First-principles data

| crystal | symmetry | system | method | result |
|---|---|---|---|---|
| Cr2B | Fddd | +3% uniaxial strain along [100] | r²SCAN | maximum distance from B to its first-shell neighbors 2.244 angstrom; strain averaged over the two transverse directions -0.618 % |
| C6H2B2Cl2O4 | P-1 | at 2 GPa | r²SCAN+D3(BJ) | maximum distance from B to its first-shell neighbors 1.379 angstrom; (V − V0)/V0 -11.34 % |